First-principles data

## 4H-SiC, interstitial Au diffusion, 1- charge state
RPA+ on HSE06's orbitals results
remark: this method missed its lab check
(0 0 1) in-plane migration barrier: 1.59 eV

## zinc-blende CdTe, diffusion of Te-site P via Te vacancies, 1+ charge state
HSE06 results
3D migration barrier: 1.92 eV
max. ETS over solute jumps: 1.92 eV